DFT results

| crystal | symmetry | theory | enthalpy of formation [eV per atom] |
|---|---|---|---|
| Si<sub>3</sub>H<sub>3</sub>OBr<sub>7</sub>·H<sub>2</sub>O | P1 | r2SCAN+D4 | -0.9 |
| Ac2NiPdO6 | R-3 | r2SCAN+rVV10 | -2.4 |
| LaRuAsH | P4/nmm | r2SCAN | -0.9 |
| lithium zinc oxide (Li<sub>2</sub>ZnO<sub>2</sub>) | C2 | HSE06 | -1.7 |
| iron rhodium arsenide (FeRhAs) | Pnma | r2SCAN | -0.2 |
| CrMnTeSeBr | Pnma | r2SCAN | -0.8 |
| CsBaSb | P4/nmm | r2SCAN+rVV10 | -1.0 |
| CuScS2 | Pnma | r2SCAN | -1.5 |
| K2PdBi2 | Cmcm | r2SCAN+rVV10 | -0.4 |
| Na4CoO4F | C2/m | r2SCAN | -1.7 |
| CsVI3 | P63/mmc | r2SCAN+rVV10 | -1.3 |
| Ba2ZrGeO6 | R-3m | r2SCAN | -3.0 |